DFT results

crystal  symmetry  functional  remark  softest optical mode frequency at q = 0 (negative if unstable) [1/cm]
orthorhombic Pd₃Cu₄  Immm, orthorhombic  EAM (force field)  doubtful: it relaxed to a cell whose proportions differ from the given one's by over 8%  47.72
Fe5Co6Ga  Cmmm  PBEsol  -  116.5
tetragonal Cr₄IrCoSi₂  P4̄m2, tetragonal  SevenNet-l3i5 (machine-learned potential)  -  96.76
tetragonal Mg₂ZnGe₂O₇  P4̄2₁m, tetragonal  rigid-ion Morse (force field)  -  -73.32